Simulation summary

amorphous Ga$_2$O$_3$, no defects
functional: HSE06 ΔSCF on r2SCAN geometries
remark: such values missed their lab check; a learned potential made the glass
change in the mean binding-energy difference O 1s less Ga 2p (relative to crystalline β-Ga2O3, mean over 4 quenched samples): -0.10 eV
change in the mean binding-energy difference O 1s less Ga 2p (relative to crystalline β-Ga2O3, lowest of 4 quenched samples): -0.12 eV
change in the mean binding-energy difference O 1s less Ga 2p (relative to crystalline β-Ga2O3, highest of 4 quenched samples): -0.09 eV
1σ spread of the change in the mean binding energy difference (O 1s − Ga 2p) across 4 quenched samples: 0.01 eV